the gas-phase dissociative ionization e⁻ + Co(CO)2(NO)(py) → Co(CO)2(py)⁺ + NO + 2 e⁻ (py: pyridine) was studied in B2GP-PLYP-D3(BJ)//ωB97X-D3(BJ) (remark: not checked against measurements), where its thermodynamic threshold (T = 0 K) equals 7.21 eV.
the gas-phase dissociative ionization e⁻ + CoF(iPr-amd) → Co(iPr-amd)⁺ + F + 2 e⁻ (iPr-amd: N,N'-diisopropylacetamidinato) was studied in PBE0-D3(BJ)//ωB97X-D3(BJ) (remark: not checked against measurements), where its thermodynamic threshold (T = 0 K) equals 11.28 eV.
the gas-phase dissociative ionization e⁻ + Fe(CO)4(NMe3) → Fe(CO)4 + NMe3⁺ + 2 e⁻ was studied in PBE0-D3(BJ)//ωB97X-D3(BJ) (remark: not checked against measurements; the double hybrid and the other functionals disagree; a ground state's spin is unsure), where its thermodynamic threshold (T = 0 K) equals 8.56 eV.
the gas-phase dissociative electron attachment e⁻ + GeCpCl3 → GeCpCl2⁻ + Cl was studied in r²SCAN-D4//ωB97X-D3(BJ) (remark: not checked against measurements), where its thermodynamic threshold (T = 0 K) equals 0.47 eV.
Within CCSD(T)//ωB97X-D3(BJ), the gas-phase dissociative ionization e⁻ + MgCl(OSiMe3) → MgCl⁺ + OSiMe3 + 2 e⁻ (remark: not checked against measurements) is found to have a thermodynamic threshold (T = 0 K) of 12.81 eV.
Within B2GP-PLYP-D3(BJ)//ωB97X-D3(BJ), the gas-phase dissociative ionization e⁻ + Cr(CO)4(NMe3) → Cr(CO)4 + NMe3⁺ + 2 e⁻ (remark: not checked against measurements) is found to have a thermodynamic threshold (T = 0 K) of 9.55 eV.
the gas-phase ion-pair formation e⁻ + YCp2(SiH3) → YCp(SiH3)⁺ + Cp⁻ + e⁻ was studied in r²SCAN-D4//ωB97X-D3(BJ) (remark: not checked against measurements), where its thermodynamic threshold (T = 0 K) equals 8.36 eV.
the gas-phase ion-pair formation e⁻ + Pd(OH)(hfac) → Pd(OH)⁺ + hfac⁻ + e⁻ (hfac: hexafluoroacetylacetonato) was studied in ωB97M-V//ωB97X-D3(BJ) (remark: not checked against measurements), where its thermodynamic threshold (T = 0 K) equals 7.79 eV.